Relaxed structures from a DFT study of Cu on Ga's site at the Ga core of the 30° Shockley partial in GaP (F-43m)

They can include metastable forms and reference structures, such as a clean host or a free molecule. Learned potentials proposed many of the starting structures, and made any amorphous part.

The defect in the dipole's cell (CuGa287P288, charge -1, net moment 1 μB), relaxed in r2SCAN:
576
Lattice="20.6184 -18.908 0.9328 19.5518 18.908 -0.8187 0 0 15.4207" pbc="T T T"
P 12.017 9.055 -0.354
Ga 27.622 9.825 -0.272
P 16.534 5.897 -0.178
Ga 25.442 6.667 -0.194
P 18.741 9.033 -0.159
P 25.412 9.026 -0.199
Ga 14.262 9.838 -0.23
Ga 20.968 9.814 -0.151
P 14.288 12.197 -0.216
Ga 16.599 3.542 -0.114
Ga 23.289 3.525 -0.092
P 23.223 5.884 -0.145
Ga 18.766 6.675 -0.146
P 20.971 12.174 -0.116
Ga 16.527 12.975 -0.128
Ga 23.19 12.957 -0.142
P 23.214 15.318 -0.069
Ga 21.181 0.38 0.042
P 16.596 15.331 -0.037
Ga 18.829 16.127 -0.017
P 12.472 -0.442 0.14
Ga 14.627 0.398 0.051
Ga 25.829 -2.754 0.221
P 30.478 -3.392 0.333
Ga 12.493 -2.809 0.279
Ga 30.41 -5.759 0.443
Ga 10.316 -6.062 0.455
P 10.347 -3.746 0.459
P 8.07 -6.74 0.574
Ga 5.864 -2.79 0.691
Cu 32.699 -2.706 0.812
P 5.909 -0.412 0.826
Ga 3.759 0.424 0.933
P 39.643 -0.411 1.068
Ga 37.431 0.381 1.129
P 4.06 2.774 1.159
Ga 6.329 3.548 1.22
P 32.856 -0.449 1.331
P 6.388 5.911 1.317
Ga 33.165 3.593 1.458
P 33.2 5.947 1.487
Ga 8.643 6.678 1.494
Ga 10.9 9.9 1.54
P 9.216 -0.602 1.618
P 10.986 2.7 1.623
P 30.955 2.878 1.621
Ga 28.761 6.723 1.616
P 28.744 9.071 1.635
Ga 13.213 3.537 1.729
P 13.162 5.898 1.652
P 26.56 5.897 1.725
Ga 15.401 6.685 1.734
P 15.387 9.045 1.71
Ga 24.302 9.808 1.738
P 17.724 2.746 1.837
P 24.407 2.742 1.838
Ga 19.95 3.528 1.847
Ga 26.619 3.532 1.778
P 19.885 5.886 1.79
Ga 22.11 6.668 1.783
P 22.081 9.027 1.773
Ga 17.623 9.824 1.766
P 17.64 12.183 1.802
P 24.296 12.167 1.767
Ga 19.867 12.969 1.822
P 28.894 -0.388 1.885
Ga 24.539 0.381 1.933
P 19.922 15.331 1.905
Ga 22.145 16.129 1.887
P 15.649 -0.4 2.031
P 22.323 -0.406 1.969
Ga 11.306 0.377 1.994
Ga 17.861 0.391 1.988
P 18.01 -16.152 2.133
Ga 20.229 -15.35 2.096
P 20.232 -3.546 2.104
Ga 15.777 -2.759 2.132
Ga 22.458 -2.764 2.104
P 20.295 -12.987 2.17
Ga 15.861 -12.189 2.23
Ga 22.525 -12.198 2.176
P 15.867 -9.83 2.25
P 22.55 -9.836 2.201
Ga 18.087 -9.048 2.205
Ga 24.787 -9.05 2.24
P 18.066 -6.688 2.188
P 24.781 -6.688 2.212
Ga 20.29 -5.905 2.17
P 13.572 -3.563 2.223
P 26.982 -3.529 2.185
Ga 29.238 -2.716 2.172
Ga 30.962 0.611 2.247
Ga 13.612 -5.924 2.266
Ga 27.021 -5.888 2.271
Ga 9.191 -2.89 2.311
P 29.287 -9.85 2.381
Ga 11.419 -9.08 2.377
P 11.405 -6.728 2.402
P 31.541 -6.627 2.407
Ga 6.958 -5.962 2.515
Ga 33.788 -5.824 2.605
P 6.976 -3.609 2.565
Ga 7.215 0.393 2.633
P 33.858 -3.453 2.653
Ga 36.107 -2.775 2.839
P 2.735 -0.409 2.866
Ga 0.534 0.4 2.924
P 36.341 -0.412 3.048
Ga 34.139 0.373 3.135
P 7.5 2.713 3.135
P 34.253 2.763 3.348
Ga 32.097 6.715 3.434
Ga 9.78 3.454 3.475
P 9.776 5.844 3.453
P 29.858 6.015 3.546
P 12.015 9.06 3.496
Ga 29.888 3.688 3.556
Ga 12.014 6.681 3.552
Ga 27.634 9.83 3.581
Ga 14.255 9.856 3.615
P 14.272 12.228 3.627
P 14.35 2.744 3.699
P 27.727 2.753 3.701
Ga 16.588 3.531 3.745
P 16.529 5.891 3.676
P 23.231 5.887 3.708
Ga 18.763 6.672 3.71
Ga 25.449 6.677 3.658
P 18.743 9.032 3.695
P 25.418 9.036 3.655
Ga 20.971 9.817 3.704
P 20.983 12.179 3.737
Ga 16.52 12.979 3.729
Ga 23.206 12.968 3.712
Ga 27.807 0.366 3.823
P 21.076 2.741 3.783
Ga 23.292 3.526 3.76
P 16.591 15.337 3.831
P 23.26 15.334 3.784
Ga 18.821 16.13 3.85
P 19.003 -0.404 3.907
P 25.605 -0.408 3.901
Ga 14.474 0.393 3.929
Ga 21.212 0.384 3.888
P 21.333 -16.139 4.018
Ga 23.57 -15.34 4.026
Ga 19.115 -2.761 4.023
P 12.23 -0.417 4.039
Ga 16.905 -15.35 4.078
P 16.964 -12.984 4.141
P 23.642 -12.979 4.107
Ga 19.184 -12.197 4.105
P 19.2 -9.834 4.13
Ga 21.428 -9.049 4.126
P 21.412 -6.689 4.106
Ga 16.953 -5.909 4.117
Ga 23.646 -5.908 4.125
P 16.9 -3.55 4.056
P 23.59 -3.55 4.054
Ga 12.44 -2.772 4.138
Ga 25.826 -2.759 4.078
Ga 25.885 -12.195 4.167
P 25.919 -9.828 4.182
Ga 14.758 -9.055 4.189
P 14.738 -6.699 4.178
P 28.18 -6.657 4.227
P 30.456 -3.43 4.207
P 12.546 -9.848 4.273
Ga 28.165 -9.033 4.282
Ga 10.261 -5.905 4.318
Ga 30.426 -5.811 4.306
P 10.222 -3.512 4.329
P 8.062 -6.722 4.429
Ga 5.936 -2.79 4.54
Ga 32.764 -2.721 4.617
P 6.189 -0.422 4.636
Ga 31.009 0.623 4.727
Ga 3.94 0.397 4.755
P 39.585 -0.408 4.942
Ga 37.382 0.398 5.011
P 4.09 2.76 5.004
P 33.062 -0.404 5.094
Ga 6.346 3.535 5.06
P 6.396 5.902 5.16
Ga 33.187 3.607 5.294
P 33.208 5.957 5.345
Ga 8.645 6.671 5.342
P 30.989 2.87 5.437
Ga 10.898 9.875 5.401
P 10.943 2.676 5.503
P 13.149 5.882 5.509
Ga 28.756 6.731 5.497
P 28.742 9.077 5.5
Ga 13.193 3.513 5.593
Ga 26.609 3.538 5.615
P 19.888 5.886 5.643
P 26.556 5.901 5.582
Ga 15.392 6.678 5.584
Ga 22.112 6.666 5.635
P 15.38 9.044 5.554
P 22.081 9.025 5.627
Ga 17.62 9.819 5.618
Ga 24.301 9.804 5.594
P 17.64 12.179 5.65
P 24.292 12.161 5.628
P 29.063 -0.342 5.729
P 17.729 2.746 5.687
P 24.399 2.743 5.695
Ga 19.953 3.528 5.699
Ga 19.871 12.968 5.672
Ga 22.154 16.134 5.73
P 15.67 -0.405 5.827
P 22.301 -0.408 5.841
Ga 17.876 0.39 5.808
Ga 24.507 0.382 5.814
P 19.931 15.329 5.754
P 18.001 -16.14 5.993
Ga 20.224 -15.344 5.956
P 20.293 -12.981 6.026
Ga 22.523 -12.19 6.033
P 18.065 -6.686 6.048
Ga 20.29 -5.905 6.028
P 13.575 -3.568 6.045
P 20.23 -3.547 5.965
P 27.003 -3.517 6.038
Ga 15.779 -2.764 5.971
Ga 22.456 -2.765 5.963
Ga 11.174 0.367 6.044
Ga 15.869 -12.183 6.084
P 15.869 -9.826 6.11
P 22.552 -9.828 6.057
Ga 18.089 -9.046 6.064
Ga 24.79 -9.043 6.098
P 24.789 -6.68 6.068
Ga 13.616 -5.928 6.106
Ga 27.032 -5.882 6.129
Ga 29.251 -2.681 6.062
P 29.284 -9.858 6.235
Ga 11.419 -9.083 6.2
P 11.408 -6.733 6.194
P 31.534 -6.655 6.281
Ga 6.952 -5.974 6.382
Ga 9.159 -2.888 6.379
Ga 33.787 -5.895 6.498
P 6.952 -3.626 6.46
P 33.829 -3.535 6.599
Ga 36.09 -2.768 6.696
P 2.768 -0.402 6.657
Ga 0.562 0.401 6.733
Ga 7.082 0.41 6.688
P 36.272 -0.403 6.936
P 7.461 2.739 7.012
P 9.156 -0.596 7.065
Ga 34.056 0.414 7.065
P 34.237 2.782 7.209
Ga 9.755 3.47 7.345
P 9.766 5.851 7.312
Ga 32.089 6.721 7.29
Ga 29.896 3.586 7.392
P 29.873 5.947 7.394
Ga 12.01 6.674 7.41
P 12.016 9.05 7.356
Ga 27.622 9.825 7.44
P 27.71 2.768 7.546
P 16.534 5.897 7.526
Ga 25.442 6.668 7.516
P 18.741 9.032 7.549
P 25.412 9.026 7.512
Ga 14.262 9.829 7.476
P 14.287 12.192 7.496
Ga 27.884 0.412 7.622
P 14.372 2.744 7.551
P 21.069 2.74 7.641
Ga 16.598 3.541 7.594
Ga 23.288 3.525 7.618
P 23.223 5.885 7.565
Ga 18.766 6.674 7.562
Ga 20.968 9.813 7.558
P 20.972 12.173 7.593
Ga 16.529 12.97 7.58
Ga 23.191 12.957 7.568
P 23.216 15.317 7.644
P 25.665 -0.396 7.728
P 16.592 15.33 7.673
Ga 18.832 16.129 7.698
P 18.963 -0.401 7.77
Ga 14.626 0.398 7.76
Ga 21.179 0.381 7.751
P 21.342 -16.14 7.865
Ga 16.902 -15.35 7.941
Ga 23.578 -15.344 7.87
P 16.882 -3.545 7.913
P 23.599 -3.544 7.906
Ga 19.1 -2.759 7.878
Ga 25.836 -2.751 7.93
P 12.472 -0.442 7.85
P 16.961 -12.984 8
P 23.645 -12.983 7.954
Ga 19.183 -12.198 7.963
Ga 25.889 -12.207 8.016
P 19.202 -9.835 7.986
P 25.918 -9.838 8.036
Ga 14.748 -9.053 8.046
Ga 21.43 -9.049 7.982
P 14.722 -6.693 8.036
P 21.417 -6.688 7.96
Ga 16.941 -5.906 7.974
Ga 23.65 -5.904 7.98
Ga 12.493 -2.809 7.989
P 12.526 -9.828 8.13
Ga 28.162 -9.044 8.139
P 28.171 -6.668 8.088
P 30.428 -3.447 8.088
Ga 10.317 -6.062 8.166
Ga 30.415 -5.832 8.177
P 10.347 -3.746 8.17
P 8.071 -6.74 8.285
Ga 5.865 -2.791 8.403
Ga 32.7 -2.708 8.536
P 5.908 -0.412 8.538
Ga 3.758 0.423 8.646
P 39.643 -0.41 8.779
Ga 37.435 0.388 8.842
P 4.058 2.772 8.871
Ga 6.327 3.544 8.931
P 32.875 -0.364 8.961
P 6.384 5.906 9.028
Ga 33.165 3.591 9.17
P 33.2 5.944 9.199
Ga 8.639 6.667 9.206
P 9.216 -0.603 9.329
P 10.985 2.698 9.333
P 30.953 2.876 9.329
Ga 28.76 6.723 9.329
P 28.744 9.071 9.348
Ga 10.896 9.865 9.26
Ga 13.213 3.534 9.439
P 13.162 5.894 9.362
P 26.56 5.897 9.436
Ga 15.403 6.676 9.44
P 15.389 9.033 9.414
Ga 24.301 9.808 9.448
P 17.722 2.747 9.546
P 24.405 2.743 9.549
Ga 26.617 3.533 9.489
P 19.884 5.886 9.499
Ga 22.109 6.668 9.493
P 22.08 9.027 9.483
Ga 17.623 9.819 9.474
P 17.641 12.178 9.508
P 24.297 12.166 9.478
Ga 19.869 12.967 9.531
P 28.889 -0.397 9.596
Ga 24.535 0.383 9.644
Ga 19.949 3.528 9.557
P 19.919 15.328 9.618
Ga 22.143 16.128 9.599
P 15.648 -0.4 9.742
P 22.32 -0.407 9.679
Ga 11.306 0.375 9.704
Ga 17.86 0.392 9.698
P 18.009 -16.149 9.845
Ga 20.23 -15.35 9.809
P 20.23 -3.547 9.812
Ga 15.777 -2.759 9.842
Ga 22.455 -2.764 9.812
P 20.295 -12.987 9.88
Ga 15.862 -12.19 9.942
Ga 22.525 -12.199 9.887
P 22.549 -9.837 9.912
Ga 18.087 -9.049 9.916
P 18.065 -6.689 9.898
P 24.778 -6.691 9.924
Ga 20.289 -5.906 9.879
P 13.572 -3.563 9.934
P 26.974 -3.537 9.9
P 15.866 -9.832 9.961
Ga 24.786 -9.053 9.952
Ga 13.612 -5.924 9.977
Ga 27.018 -5.897 9.992
Ga 9.192 -2.891 10.021
Ga 29.215 -2.718 9.95
Ga 30.945 0.616 9.969
P 29.28 -9.863 10.095
Ga 11.419 -9.081 10.09
P 11.405 -6.729 10.114
P 31.534 -6.666 10.141
Ga 6.958 -5.963 10.226
P 6.977 -3.61 10.276
Ga 7.215 0.391 10.344
Ga 33.79 -5.913 10.351
P 33.833 -3.555 10.455
Ga 36.098 -2.791 10.548
P 2.731 -0.41 10.578
Ga 0.528 0.397 10.639
P 36.337 -0.43 10.753
P 7.499 2.711 10.845
Ga 34.139 0.339 10.872
P 34.245 2.737 11.056
Ga 32.098 6.707 11.149
Ga 9.778 3.449 11.186
P 9.774 5.837 11.165
P 12.015 9.044 11.215
Ga 29.887 3.682 11.269
P 29.858 6.009 11.257
Ga 12.013 6.669 11.265
Ga 14.262 9.821 11.329
Ga 27.633 9.83 11.292
P 14.287 12.176 11.347
P 14.349 2.743 11.41
P 27.725 2.75 11.41
P 16.528 5.889 11.387
P 23.23 5.887 11.419
Ga 18.762 6.671 11.42
Ga 25.448 6.677 11.369
P 18.742 9.031 11.405
P 25.417 9.036 11.366
Ga 20.97 9.816 11.414
P 20.982 12.178 11.447
Ga 16.521 12.967 11.438
Ga 23.205 12.967 11.422
Ga 27.802 0.363 11.541
P 21.074 2.741 11.494
Ga 16.588 3.53 11.455
Ga 23.291 3.526 11.471
P 16.571 15.324 11.544
P 23.26 15.333 11.493
P 19.002 -0.403 11.618
P 25.601 -0.41 11.609
Ga 14.474 0.393 11.64
Ga 21.21 0.384 11.599
Ga 18.805 16.123 11.559
P 21.329 -16.143 11.731
Ga 23.567 -15.343 11.738
Ga 19.113 -2.762 11.733
P 12.23 -0.417 11.75
Ga 16.898 -15.363 11.792
P 23.639 -12.983 11.818
Ga 19.179 -12.203 11.816
P 19.196 -9.839 11.841
Ga 21.424 -9.053 11.836
P 21.407 -6.693 11.815
Ga 16.952 -5.91 11.827
Ga 23.64 -5.911 11.837
P 16.899 -3.551 11.766
P 23.579 -3.553 11.76
Ga 12.44 -2.772 11.849
Ga 25.811 -2.762 11.793
P 16.959 -12.994 11.853
Ga 25.881 -12.199 11.879
P 25.914 -9.834 11.894
Ga 14.758 -9.058 11.901
P 14.737 -6.701 11.889
P 28.171 -6.667 11.944
P 30.435 -3.448 11.949
P 12.546 -9.854 11.986
Ga 28.16 -9.041 11.997
Ga 10.261 -5.905 12.029
Ga 30.418 -5.83 12.037
P 10.223 -3.512 12.04
P 8.062 -6.722 12.14
Ga 5.936 -2.791 12.251
P 6.188 -0.423 12.346
Ga 32.74 -2.776 12.433
Ga 3.939 0.395 12.466
Ga 31.009 0.596 12.453
P 39.572 -0.414 12.653
Ga 37.361 0.378 12.738
P 4.089 2.758 12.715
P 33.056 -0.444 12.82
Ga 6.345 3.533 12.771
P 6.394 5.899 12.872
Ga 33.185 3.579 13.014
P 30.985 2.851 13.147
P 33.208 5.935 13.058
Ga 8.643 6.669 13.054
Ga 10.894 9.877 13.114
P 10.943 2.675 13.214
P 13.15 5.879 13.224
Ga 28.756 6.729 13.207
P 28.742 9.076 13.209
Ga 13.193 3.512 13.305
Ga 26.609 3.537 13.326
P 26.555 5.901 13.291
Ga 15.394 6.673 13.299
Ga 22.111 6.666 13.346
P 15.383 9.034 13.274
P 22.079 9.025 13.338
Ga 17.621 9.817 13.33
Ga 24.3 9.804 13.304
P 24.29 12.161 13.339
P 29.053 -0.363 13.434
P 17.728 2.746 13.399
P 24.399 2.742 13.405
Ga 19.953 3.528 13.411
P 19.886 5.886 13.354
P 17.641 12.177 13.362
Ga 19.869 12.966 13.382
Ga 22.151 16.133 13.437
P 15.67 -0.406 13.539
Ga 17.876 0.391 13.52
Ga 24.507 0.381 13.527
P 19.928 15.327 13.459
P 22.3 -0.409 13.551
P 17.99 -16.156 13.708
Ga 20.214 -15.352 13.668
P 20.287 -12.988 13.737
Ga 22.518 -12.195 13.745
Ga 20.287 -5.907 13.739
P 20.227 -3.548 13.675
P 26.977 -3.522 13.742
Ga 15.779 -2.764 13.682
Ga 22.452 -2.766 13.673
Ga 15.865 -12.192 13.797
P 15.867 -9.833 13.821
P 22.547 -9.833 13.767
Ga 18.086 -9.05 13.775
Ga 24.785 -9.047 13.81
P 18.063 -6.69 13.759
P 24.78 -6.686 13.778
Ga 13.616 -5.928 13.816
Ga 27.021 -5.884 13.845
P 13.575 -3.568 13.755
Ga 29.227 -2.709 13.821
Ga 11.175 0.367 13.755
P 29.281 -9.862 13.948
Ga 11.419 -9.084 13.91
P 11.407 -6.734 13.905
P 31.536 -6.661 13.997
Ga 6.951 -5.974 14.092
Ga 9.158 -2.888 14.089
Ga 33.797 -5.9 14.191
P 6.951 -3.626 14.17
P 33.787 -3.581 14.396
Ga 36.034 -2.81 14.418
P 2.765 -0.403 14.366
Ga 0.556 0.397 14.443
Ga 7.083 0.411 14.398
P 36.253 -0.433 14.658
P 7.462 2.74 14.723
P 9.156 -0.595 14.775
Ga 34.024 0.343 14.837
P 34.224 2.74 14.934
P 9.767 5.853 15.023
Ga 32.09 6.718 14.998
Ga 9.756 3.472 15.055
Ga 29.897 3.581 15.104
P 29.874 5.944 15.102
Ga 12.01 6.68 15.121
Ga 27.89 0.411 15.333
P 14.373 2.744 15.263
P 27.71 2.768 15.254
P 25.668 -0.397 15.438
P 21.07 2.739 15.352
P 18.964 -0.402 15.481
P 21.34 -16.143 15.575
Ga 23.577 -15.344 15.58
P 16.883 -3.546 15.624
P 23.593 -3.545 15.617
Ga 19.101 -2.76 15.59
Ga 16.886 -15.368 15.656
P 16.955 -12.997 15.711
P 23.644 -12.984 15.664
Ga 19.176 -12.205 15.674
Ga 25.888 -12.205 15.726
P 19.199 -9.84 15.697
P 25.918 -9.837 15.746
Ga 21.426 -9.052 15.693
P 14.722 -6.694 15.746
P 21.413 -6.691 15.671
Ga 16.941 -5.906 15.684
Ga 23.647 -5.905 15.691
P 12.526 -9.831 15.839
Ga 14.747 -9.054 15.756
Ga 28.161 -9.034 15.847
P 28.176 -6.66 15.793
